r²SCAN predicts that H_i in a-InGaZnO$_4$ (quench rate 270 K/ps) (sample #4, 168 atoms) (remark: a learned potential made the glass; not checked against measurements) has a mean energy over all O sites, relative to the most stable form found (charge +1) of 0.96 eV and a standard deviation of the energy over all O sites (charge +1) of 0.43 eV.
ωB97M-V//ωB97X-D3(BJ) predicts that the gas-phase reaction Al(CH3CH(CH3)O)(CH3)2 + Si(NH2)(OSiH3)3 → Al(NHSi(OSiH3)3)(CH3CH(CH3)O)(CH3) + CH4 (second reactant: a molecular model of an amino group on oxide; surface modeled: silicon oxynitride) has a Eckart tunneling factor at the highest transition state (100 °C) of 1, a Eckart tunneling factor at the highest transition state (200 °C) of 1, a Eckart tunneling factor at the highest transition state (300 °C) of 1 and a Eckart tunneling factor at the highest transition state (400 °C) of 1.
rev-vdW-DF2 gives c-C(CH$_2$)CCHCHCH/Pt(111) a shortest bond from adsorbate C to surface Pt of 1.97 Å and a longest C-C bond length within the adsorbate of 1.51 Å.
HSE06 on r²SCAN geometries predicts that a Zn atom (bonded to 3 O; to 4 O without the defect; 3.99 Å from the defect) at an O vacancy (charge +2; the missing O was bonded to 4 Zn; nearest metals Zn at 1.9 Å, Zn at 2.0 Å, Zn at 2.1 Å, Zn at 2.5 Å and Zn at 2.9 Å) in amorphous In-Zn oxide (In:Zn = 1:5) (remark: such values missed their lab check; a learned potential made the glass) has a quadrupole coupling C_Q of ⁶⁷Zn of 49.9 MHz.
ωB97M-V/SMD//B3LYP-D4 predicts that the first transition state in the aqueous oxidation of the Si-Si bond of SiH2(OH)-SiF3 (a cluster model of silicon) by HO2⁻ (3 further explicit waters, etchant at 1 mol/L, multistep oxidation; at this point: Si-O forms and 3 H transfers) has a Si-Si Wiberg bond order (bond to the leaving group) of 0.86, an intrinsic atomic orbital charge on the central Si of 0.74 e and an intrinsic atomic orbital charge on the leaving Si of 1.58 e.
r²SCAN with HSE06 band edges gives a N substitutional on O in YAG (yttrium aluminum garnet) (remark: a charge may not be stable; an unsure finite-size correction; the carriers may be the host's own; the host's gap may be too narrow; this method missed its lab check) a transition level above valence band (+5/+4) of 0.16 eV and a transition level below conduction band (+5/+4) of 6.09 eV.
HSE06//r²SCAN+rVV10 gives the reaction OH(surface) + HBr(g) → Br(surface) + H2O(g) on hydroxylated α-Al$_2$O$_3$(0001) (15.3 nm⁻² bridging OH) with 0.7 nm⁻² of the OH exchanged for Br (1.37 nm² slab cell) (remark: not checked against measurements) a mean reaction energy (from zero up to this coverage) of 0.29 eV.
ωB97M-V/SMD//B3LYP-D4 gives Ge–H bond cleavage by H2O in the GeH(SiH$_3$)F–H cluster model of SiGe in aqueous solution (associative route in pure H₂O, 3 explicit waters in addition to the reactants) (remark: this method missed its lab check; no saddle was found, so a constrained structure stands in for it) a Gibbs energy of the first transition state relative to the separated reactants (Ge-O forms, 25 °C) of 22.4 kJ/mol.
transition-state theory on r²SCAN+rVV10 predicts that butanethiol adsorbed on bare NiSi(010) surface, indexed in Pnma with b as the shortest axis (supercell area 1.13 nm², p$_{gas}$ = 10 Pa) (remark: not checked against measurements; the slab has a lower form) has a log10 of the equilibrium fractional coverage by the intact molecule, ignoring reactions (250 °C) of -1.0.
PBE0-D3(BJ)//ωB97X-D3(BJ) predicts that the gas-phase dissociative electron attachment e⁻ + C2H5F → CH2F⁻ + CH3 (parent molecule: fluoroethane) (remark: not checked against measurements) has a thermochemical threshold energy at 0 K of 3.81 eV.
PBEsol gives Hf$_{0.5}$Zr$_{0.5}$O$_2$ (Pca2₁) doped with Ti at 6.25% of the cation sublattice ((001) film biaxially strained by +3%, one Hf$_{15}$Zr$_{15}$Ti$_2$O$_{64}$ SQS, P reversal in 32 f.u., lowest path found, path unconstrained) (remark: not checked against measurements; the path passes a structure below both polar states; its saddle is one of uniform reversal) a switching barrier of 3.3 meV per formula unit.
ωB97M-V//r²SCAN+rVV10 predicts that adsorbed CH$_4$ on a fluorinated monoclinic HfO$_2$ ($\bar{1}$11) surface carrying 18.3 F atoms per nm² (not dissociated, surface concentration 0.76E14 cm-2) (remark: not checked against measurements; the surface is metastable, as it has a lower form) has an adsorption energy (negative if bound) of -0.20 eV.
r²SCAN+rVV10 gives SiMe3Cl adsorbed on α-cristobalite SiO2(101) with 2.4 OSiMe3 and 2.4 OH per nm² (not dissociated, surface concentration 0.61E14 cm-2) (remark: one of several forms of this termination) a shortest nonbonded distance from adsorbate Cl to surface H of 2.81 Å and a largest change in Si-Cl bond length on adsorption of 0.014 Å.
PBE0-D3(BJ) on r²SCAN+rVV10 geometries predicts that the reaction B-C + NH3 → B-NH2 + H-C of one molecule with one B-C bond in amorphous SiBCN with 8% H (modelled as Si28B24N54C8H10) (at one 1.72 Å bond picked for a low transition state, with the attacked B bonded to 1 N and 2 C, and the leaving C to 4 B at angles of 87°, 109° and 119° to the bond) (remark: barely checked against measurements; the glass is a bond-switching model; this glass's gap and easiest reactions may be those of defects; probably about 0.2 eV too low, to judge by coupled cluster on molecules) has a transition-state energy (relative to the free gas and the empty glass) of -0.44 eV and an activation barrier (from the molecule's lowest state beside the bond) of 1.05 eV.
r²SCAN gives polar orthorhombic (Pca21) ZrO2 with Ce on 6.25% of the cation sites ((001) film at -2% biaxial strain, one quasi-random Zr30Ce2O64 cell, single domain, axis 1 the long one and 3 along the polarization as counted from fluorite) (remark: not checked against measurements) an elastic constant C44 of 87 GPa, an elastic constant C55 of 91 GPa and an elastic constant C66 of 134 GPa.
ωB97M-V without VV10//ωB97X-D3(BJ) predicts that gaseous HNsBu2 (name: di-sec-butylamine) has a dipole moment of 1.03 D and a mean static electronic polarizability of 16.5 Å³.
r²SCAN gives annealed hcp Ru(10$\bar{1}$0) surface with 7.6 randomly deposited H atoms per nm² (mean of 2 samples, cut with its top layer 0.78 Å above the next, 92 Å² surface cell) (remark: the samples are probably one ordered structure) a mean Ru-H bond length between added atoms and the substrate of 1.87 Å.
r²SCAN+rVV10 gives the reaction Ru(tmm)(CO)3 → Ru(tmm)(CO)2* + CO (Ru(tmm)(CO)3 = tricarbonyl(trimethylenemethane)ruthenium) at a full inhibitor layer of butanethiol (bound by BuSH + OH* → C4H9S* + H2O; 3.8 per nm²) on amorphous-like RuO$_2$ layer on Ru(0001) with 3.8 surface OH per nm² (modelling Ru's native oxide) (in-plane cell area 1.57 nm²) (remark: not checked against measurements; a higher saddle may lie on the way; from a constrained structure, not a true saddle; one patch of a glass that a learned potential made; other bonds change too; the true top may be higher) a transition-state energy (relative to the separated reactants) of 2.73 eV, an activation barrier (from the adsorbed state) of 3.37 eV and a shift of the transition-state energy by the inhibitor (inhibited less uninhibited surface, each at its best site) of 2.41 eV.
ωB97M-V/SMD//B3LYP-D4 predicts that the aqueous cleavage of the Si-O bond of Si(NHSiH3)2(OH)-OSiH3 (a cluster model of silicon oxynitride) by OH⁻ (3 further explicit waters, etchant at 1 mol/L, associative path) (remark: this method missed its lab check) has a Gibbs energy barrier at 25 °C (largest rise from the reactants or any minimum reached first) of 38.9 kJ/mol, a log10 of the Eyring rate per bond in s⁻¹ (25 °C, 1 mol/L of etchant) of 6.0 and a log10 of the second-order Eyring rate constant per bond in L mol⁻¹ s⁻¹ (25 °C, dilute limit) of 6.1.
r²SCAN+rVV10//rev-vdW-DF2 predicts that the elementary step BHF$_2$* + * → BHF* + F* on Mo(110) (remark: the same calculation in rev-vdW-DF2 missed its lab check) has an activation barrier from the adsorbed reactant of 0.33 eV and an energy of the transition state relative to the gas-phase reactant of -1.09 eV.
harmonic transition-state theory on rev-vdW-DF2 gives the reaction Al(C2H5)(EtCp)* → Al(C2H5)* + (EtCp)* on Al-terminated RuAl(100) (remark: this method missed its lab check on barriers) a log10 of the forward rate constant in s⁻¹ (200 °C) of 7.3, a log10 of the forward rate constant in s⁻¹ (300 °C) of 8.5, a log10 of the forward rate constant in s⁻¹ (400 °C) of 9.3 and a log10 of the backward rate constant in s⁻¹ (300 °C, per site at unit coverages) of 9.6.
ωB97M-V with measured sublimation enthalpies and rev-vdW-DF2's formation energy of the solid gives the reaction Al(CH3CH(CH2)CH3)3(g) + Rh(acac)(CO)2(g) → RhAl(s) + CH3CCC(CH3)O(g) + 3 CH3C(CH2)CH3(g) + 2 CO(g) + H2(g) + H2O(g) (acac: acetylacetonate) (remark: this method missed its lab check) a reaction enthalpy at 298 K of 1.85 eV.
r²SCAN+rVV10 on rescaled r²SCAN geometries gives S at a vacancy trap site in rhodium metal (Rh) in Fm$\bar{3}$m, no. 225 (equilibrium vacancies, 1 bar H$_2$S + 1 bar H$_2$, compound formation excluded) (remark: not checked against measurements) a log10 of the solubility in S atoms per host atom (100 °C) of -15.0, a log10 of the solubility in S atoms per host atom (400 °C) of -8.8 and a log10 of the solubility in S atoms per host atom (800 °C) of -5.8.
PBE0-D3(BJ) on r²SCAN+rVV10 geometries gives one Ne atom in carbon-doped oxide (SiCOH) with two CH3 for every three Si (amorphous Si$_{27}$C$_{18}$O$_{45}$H$_{54}$ model) (at the migration bottleneck of one glass model, centred 2.07 Å from the nearest atom before gas insertion, tightest contact 2.48 Å from guest Ne to host H) (remark: not checked against measurements; the glass is a bond-switching model) a barrier to permeation (highest point of the easiest path through the glass, relative to the free gas) of 0.03 eV and a barrier to diffusion (highest point of the easiest path through the glass, relative to the lowest site) of 0.07 eV.
scalar-relativistic MP2 gives a neutral Al atom interacting with a neutral Sn atom in vacuum (lowest-energy state found, with respect to the isolated atoms) (remark: not checked against measurements) an interaction energy (2 Å apart) of 0.355 eV, an interaction energy (2.2 Å apart) of -1.229 eV and an interaction energy (2.4 Å apart) of -1.988 eV.
r²SCAN gives an O atom (bonded to 1 Ga and 3 Zn at 1.87 to 2.09 Å) in amorphous multicomponent oxide with In, Ga and Zn cations in a mole ratio of 1:1:2 (defect-free, melt-quenched sample 5) (remark: such values missed their lab check; a learned potential made the glass) a quadrupole coupling C_Q of ¹⁷O of 2.57 MHz and a field-gradient asymmetry η of 0.33.
HSE06+D3(BJ)//r²SCAN+rVV10 predicts that supported Ag_4 cluster on bare β-phase Si$_3$N$_4$(0001) (lowest-energy structure found, unreacted with the surface) (remark: the same calculation in r2SCAN+rVV10 missed its lab check; the surface is metastable, as it has a lower form) has a binding energy per atom against isolated adatoms (positive if bound) of 0.20 eV, a binding energy per atom against free atoms (positive if bound) of 2.48 eV and an energy to split into adsorbed clusters of 2 and 2 atoms of 0.19 eV.
r²SCAN with HSE06 band edges gives Mg on Ta's site in ferroelectric LiTaO3 in R3c (remark: the carriers may be the host's own; a charge may not be stable; the host's gap is unsure; the carriers probably lie mostly on the host's atoms) a transition level above valence band (+3/+1) of 0.93 eV and a transition level below conduction band (+3/+1) of 4.51 eV.
PBEsol gives wz-Al$_{0.67}$Sc$_{0.33}$N with a cation-site Ga concentration of 16.7% (fully relaxed, single Al$_{24}$Sc$_{16}$Ga$_8$N$_{48}$ SQS, single domain) (remark: not checked against measurements) an elastic constant C11 of 290 GPa, an elastic constant C12 of 146 GPa, an elastic constant C13 of 129 GPa, an elastic constant C33 of 197 GPa and an elastic constant C44 of 90 GPa.
ωB97M-V//ωB97X-D3(BJ) gives gaseous ReI2 (name: rhenium diiodide) a Re 5d share of the extra electron's orbital in the relaxed anion of 53 %, a Re 6s share of the extra electron's orbital in the relaxed anion of 45 % and a root-mean-square radius of the extra electron's orbital in the relaxed anion of 1.7 Å.
r²SCAN+rVV10 predicts that a C atom (bonded to 3 H and N; one of 8 alike) of intact adsorbed Hf(NMe2)4 on clean Ir(111) (adsorbed at an areal density of 0.98/nm²) has a shortest bond length C-H of 1.09 Å, a longest bond length C-H of 1.10 Å, a bond length C-N of 1.47 Å and a height above the adsorbate-free surface's top heavy atom of 2.8 Å.
r²SCAN+rVV10 gives wz-Al$_{0.67}$Sc$_{0.33}$N with a cation-site Ga concentration of 8.33% ((0001)-oriented film at -3% biaxial strain, single Al$_{28}$Sc$_{16}$Ga$_4$N$_{48}$ special quasirandom structure) (remark: not checked against measurements) a longitudinal sound speed along c at open circuit of 9.22 km/s.